First-principles data

| Compound | Symmetry | Method | Result |
|---|---|---|---|
| C<sub>5</sub>H<sub>8</sub>NO<sub>8</sub>PSr<sub>2</sub> | P-1 | r2SCAN+rVV10 | 2p orbital population per C atom (occupied states) 2.5; centroid of the occupied C 2p PDOS (E<sub>VBM</sub> = 0) -5.43 eV; 3p orbital population per P atom (occupied states) 1.2; centroid of the occupied P 3p PDOS (E<sub>VBM</sub> = 0) -5.13 eV; 2p orbital population per O atom (occupied states) 4.9; centroid of the occupied O 2p PDOS (E<sub>VBM</sub> = 0) -3.09 eV |
| Ba2InSnO6 | Fm-3m | r2SCAN | DOS at the Fermi level 0.59 per eV per atom |